First-principles data

[DD-PBE0 on HSE06 geometries] 4H-SiC (space group P63mc), vacancy of C, 4H polytype, charge -1, spin 1/2, on the quasi-cubic site of C, about Cs symmetry, nucleus: C with 4 Si at 1.87 to 1.93 Å, 1.93 Å from the atom with the most spin, mean of 2 alike: ¹³C Fermi contact term a = 39.1 MHz, axial component b of the carbon-13 hyperfine tensor (A∥ = a + 2b) = 4.94 MHz, N↑ − N↓ in the atom's Voronoi cell = 0.057 electrons